With band alignment (HSE06, as a correction to r2SCAN), we obtain for the (10-1) surface of Sc2HfO5 [C2/c] (against: GaAs) (remark: about 0.6 eV less on a face of like energy) a HSE06 valence band offset (hole barrier) from GaAs of 2.70 eV. Calculations on the ZrMgGd$_2$O$_6$(11-20) surface [R3] with band alignment (HSE06, as a correction to r2SCAN) (remark: about 0.4 eV less on a face of like energy) yield a HSE06 valence band offset (hole barrier) from GaAs of 1.94 eV and a limiting band-offset barrier for carriers from GaAs at the most stable face (HSE06) of 1.94 eV. Calculations on the (102) surface of CaLaNiTaO6 [P21] (against: GaAs) with band alignment (HSE06, as a correction to r2SCAN+U) (remark: about 1.3 eV more on a face of like energy) yield a HSE06 valence band offset (hole barrier) from GaAs of 0.60 eV and a limiting band-offset barrier for carriers from GaAs at the most stable face (HSE06) of 0.60 eV. Calculations on the (001) surface of Ca2GdTaO6 [P21/c] with band alignment (HSE06, as a correction to r2SCAN) (remark: from the mean of two faces 1.0 eV apart; about 0.8 eV more on a face of like energy) yield a HSE06 valence band offset (hole barrier) from GaAs of 0.85 eV and a limiting band-offset barrier for carriers from GaAs at the most stable face (HSE06) of 0.85 eV. With band alignment (HSE06, as a correction to r2SCAN), we obtain for the TiSc$_2$O$_5$(10-1) surface [C2/c] (remark: about 0.9 eV more on a face of like energy) a HSE06 valence band offset (hole barrier) from GaAs of 2.21 eV.